Calculated properties

Compound  Space group  System  Functional  Substitution energy E_sub [eV]
Rh-Ga-Al compound RhGa₄Al  I4/mcm  Si_Al defect, sublattice concentration 1/4  HSE06  0.46